First-principles data

We ran hybrid DFT (HSE06) on Pt4BaGe12 (space group Im-3) and found that its average DOS within approximately ±0.4 eV of the Fermi level is 0.427 states/eV per atom. We ran PET-OMAD-S (machine-learned potential) on a neutral vacancy on the Cu sublattice in Al2CuPt2 (space group P4/mbm) (30-atom supercell, referenced to the pure elements) and found that its E_f is 0.4 eV. We ran DFT (r2SCAN) on a neutral vacancy on the Pd sublattice (site 3 of 5) in AgPd14Mn (space group P4/mmm) (32-atom simulation cell) and found that its average DOS within approximately ±0.4 eV of the Fermi level is 1.145 states/eV per atom, its spin polarization near E_F is -22.15 %, its total spin moment per cell is 17.15 μB and its highest spin magnetic moment among all atomic sites is 4.320 μB. We ran rVV10 on a neutral Se-on-S antisite (site 3 of 4) in Zr2TiS4Se2 (space group Cm) (36-atom cell, from the pure elements) (remark: doubtful: it relaxed to a cell whose proportions differ from the given one's by over 8%) and found that its E_f is 0.6 eV. When a neutral vacancy on the Y sublattice in GaYSr (space group P4/nmm) (24-atom supercell, referenced to the pure elements) is calculated with DFT (PBEsol), the E_f is 2.0 eV. We ran hybrid DFT (HSE06) on ordered Li2TlAlSe2.5S1.5 (space group P1) (remark: doubtful: it includes the strain energy of another functional's geometry) and found that its mixing enthalpy with respect to I-4 Li2TlAlSe4 and I-4 Li2TlAlS4 is 4.382 meV per atom. We ran DFT (PBEsol) on a neutral vacancy on the S sublattice (site 3 of 5) in Zn5MgS5Se (space group P3m1) (36-atom supercell, referenced to the pure elements) and found that its E_f is 3.9 eV. We ran DFT (LDA) on Zr2GeAsTe2 (space group P-4m2) and found that its average DOS within approximately ±0.4 eV of the Fermi level is 0.364 states/eV per atom. We ran r²SCAN+SOC on ordered TaW2.5Mo0.5N4 (space group P1) and found that its average DOS within approximately ±0.4 eV of the Fermi level is 0.437 states/eV per atom. We ran r²SCAN+rVV10 on the (101) surface of Zr4CoPd (space group P4/mcc) (6.2 Å film) and found that its surface energy is 2.0 J m-2. When a Fe-for-Cu substitution (site 3 of 4) in ordered Hf0.5Zr0.5Cu3 (space group Pmm2) (substituted fraction x = 1/24) is calculated with hybrid DFT (HSE06), the substitution energy E_sub is 1.7 eV. We ran MS-PBEl on AlGa2CoIr2Ti3 (space group Amm2) and found that its average DOS within approximately ±0.4 eV of the Fermi level is 0.480 states/eV per atom, its spin polarization near E_F is 11.80 % and its highest spin magnetic moment among all atomic sites is 0.544 μB. When a Pd4La2P3(100) slab (space group I-4m2) (slab thickness = 6.2 Å) is calculated with MACE-MPA-0 (machine-learned potential), the surface energy is 1.2 J m-2. When a Hf-for-Zr substitution in Al2GaZr (space group P4/mmm) (substituted fraction x = 1/8) is calculated with WC, the average DOS within approximately ±0.4 eV of the Fermi level is 0.439 states/eV per atom. We ran DFT (LDA) on a Nb-for-vanadium substitution in VHfF6 (space group Fm-3m) (substituted fraction x = 1/4) (remark: doubtful: a missing or small moment may come from starting with too little spin, or none) and found that its total spin moment per cell is 6 μB. We ran TM on a Pd7Pt2(11-20) slab (space group P-31m) (slab thickness = 9.5 Å) and found that its average DOS within approximately ±0.2 eV of the Fermi level is 1.963 states/eV per atom.